* CoRh4Al5 [P4/m]: MACE-MPA-0 (machine-learned potential) (remark: without LO-TO splitting) maximum zone-center phonon frequency (no LO-TO splitting) 344 cm-1
* ordered Na0.5Li0.5NbS2 [P-3m1]: DFT (PBEsol) (remark: without LO-TO splitting) maximum zone-center phonon frequency (no LO-TO splitting) 435 cm-1